* Sb2STe2 [R-3m], sheet, 1 layer: HISS computed lowest direct band-gap energy E_dir 1.516 eV, mh* (harmonic average over directions) 0.261 m₀
* Cu8AgPd5In6Sn4 [Pm]: DFT (PBEsol) volume 18.6 Å3/atom
* cubic manganese silicide Mn13Si3 [Pm-3m], point defect Fe_{Mn} (site 2 of 4), 1-in-26 replacement: DFT (r2SCAN) (remark: doubtful) substitutional energy 0.63 eV
* tetragonal scandium titanium nitride Sc4TiN5 [I4/mmm], neutral point defect Va_{Ti}, 50-atom supercell: DFT (r2SCAN) DOS within ~0.4 eV of EF 0.084 states/eV per atom
* Pd5HgSe [P4/mmm]: r²SCAN-L DOS within ~0.4 eV of EF 0.390 states/eV per atom
* IrRhZnSn [F-43m], (110) surface, 8.8 Å film: hybrid DFT (HSE06) (remark: doubtful: it includes the strain energy of another functional's geometry) surface energy 1.36 J m⁻²
* Pd3Ag [Pm-3m]: PBEsol+DMFT max. long-lived d moment (PM state) 0.093 Bohr magnetons, instantaneous d-shell moment (maximum over sites) 0.681 Bohr magnetons, quasiparticle mass enhancement factor m*/mb 1.188
* monoclinic lead cadmium telluride Pb4CdTe5 [C2/m]: DFT (PBEsol) (remark: doubtful: it relaxed to a cell whose proportions differ from the given one's by over 8%; without LO-TO splitting) top zone-centre optical mode 119 cm⁻¹
* ilmenite-type LiNbO3 [R-3], Ir substituting for Nb, 1 in 8: DFT (LDA) (remark: doubtful: it includes the strain energy of another functional's geometry) substitutional energy 8.33 eV
* trigonal barium yttrium copper germanide BaYCu2Ge2 [P-3m1]: DFT (LDA) DOS within ~0.4 eV of EF 0.460 states/eV per atom
* orthorhombic TaWMo4RuIr [Pmm2]: TPSS DOS within ~0.4 eV of EF 1.022 states/eV per atom
* Hf2VC3 [P-3m1], Ge substituting for C (next to 3 Hf and 3 V), 1 in 12: MS-PBEl substitutional energy 2.03 eV
* As [P-3m1], sheet, 4 layers: rVV10 cleavage energy Ecl 0.43 J m⁻²
* rhombohedral intermetallic V6Mo [R-3], (11-20) surface plane, 16.7-Å-thick slab: hybrid DFT (HSE06) DOS within ~0.2 eV of EF 0.979 states/eV per atom
* orthorhombic lanthanum bismuth telluride LaBiTe [Pnma]: PET-OMAD-S (machine-learned potential) K0 52 GPa
* tetragonal ytterbium nickel phosphide YbNi2P2 [I4/mmm], (100) surface plane, 9.6-Å-thick slab: DFT (PBEsol) DOS within ~0.2 eV of EF 1.246 states/eV per atom